Calculated properties

[Ta(C₆H₅O₇)(OH)₃]- (solvent: water) (octahedral, singlet, ligand bound by 1 alcohol O and 2 carboxyl O, protonated at carboxyl O; ligand, in any protonation state: citrate) was studied in B3LYP-D4/C-PCM with 12 explicit outer waters, where its mean bond length from Ta to the ligand's alcohol O equals 2.028 Å, its mean bond length from Ta to the ligand's carboxyl O equals 2.167 Å, its mean bond length from Ta to hydroxide equals 1.908 Å, its number of hydrogen bonds donated to the outer waters equals 3 and its number of hydrogen bonds accepted from the outer waters equals 7.
Within B3LYP-D4/C-PCM with 12 explicit outer waters, the neutral complex [Ta(C₄H₄O₅)(OH)₃(H₂O)] in water (octahedral, singlet, ligand bound by 1 alcohol O and 1 carboxyl O, protonated at carboxyl O; ligand, in any protonation state: L-malate) is found to have a mean bond length from Ta to the ligand's alcohol O of 1.965 Å, a mean bond length from Ta to the ligand's carboxyl O of 2.166 Å, a mean bond length from Ta to hydroxide of 1.922 Å, a mean bond length from Ta to water of 2.208 Å, a number of hydrogen bonds donated to the outer waters of 4 and a number of hydrogen bonds accepted from the outer waters of 4.